Pb₂K₂O₃ (I2₁3) was studied in r2SCAN, of the electrons alone, at long wavelengths, where its index of refraction (n) equals 2.166 and its n_max − n_min equals 0.000.
Sn₂LuCsO₆ (Cmcm) was studied in r2SCAN, of the electrons alone, at long wavelengths, where its index of refraction (n) equals 1.708 and its n_max − n_min equals 0.251.
Within r2SCAN, of the electrons alone, at long wavelengths, Sr₂ClF₃ (P3̄m1) is found to have an index of refraction (n) of 1.597 and a n_max − n_min of 0.016.
Within r2SCAN, of the electrons alone, at long wavelengths, BaTb2ZnO5 (Pnma) is found to have an index of refraction (n) of 2.062 and a n_max − n_min of 0.023.
Within r2SCAN, of the electrons alone, at long wavelengths, NbBaO₂N (P4mm) is found to have an index of refraction (n) of 2.315 and a n_max − n_min of 0.038.
Within r2SCAN, of the electrons alone, at long wavelengths, famatinite-type InGa3P4 (I-42m) is found to have an index of refraction (n) of 3.087 and a n_max − n_min of 0.006.
Within r2SCAN, of the electrons alone, at long wavelengths, AlLiRb₂F₆ (P4/mmm) is found to have an index of refraction (n) of 1.448 and a n_max − n_min of 0.001.
Within r2SCAN, of the electrons alone, at long wavelengths, CuThLiP₂ (P3m1) is found to have an index of refraction (n) of 3.732 and a n_max − n_min of 0.090.
Within r2SCAN, of the electrons alone, at long wavelengths, sodium bismuthate (NaBiO₃) (Fd3̄m) is found to have an index of refraction (n) of 2.148 and a n_max − n_min of 0.000.
Rb7CaLu6F27 (Immm) was studied in r2SCAN, of the electrons alone, at long wavelengths, where its index of refraction (n) equals 1.405 and its n_max − n_min equals 0.003.
Within r2SCAN, of the electrons alone, at long wavelengths, ZrSr₂GeO₆ (I4/m) is found to have an index of refraction (n) of 2.025 and a n_max − n_min of 0.008.
Within r2SCAN, of the electrons alone, at long wavelengths, FeSi-type osmium monosilicide is found to have an index of refraction (n) of 4.580 and a n_max − n_min of 0.000.
ordered Cs₀.₅K₀.₅NbO₃ (R3m) was studied in r2SCAN, of the electrons alone, at long wavelengths, where its index of refraction (n) equals 2.141 and its n_max − n_min equals 0.156.
Within r2SCAN, of the electrons alone, at long wavelengths, τ-zirconium hydrogen phosphate is found to have an index of refraction (n) of 1.615 and a n_max − n_min of 0.048.
Ti₃Rb₂O₇ (C2/m) was studied in r2SCAN, of the electrons alone, at long wavelengths, where its index of refraction (n) equals 2.019 and its n_max − n_min equals 0.134.
Cr₂TbLiO₈ (P4̄n2) was studied in r2SCAN, of the electrons alone, at long wavelengths, where its index of refraction (n) equals 1.840 and its n_max − n_min equals 0.044.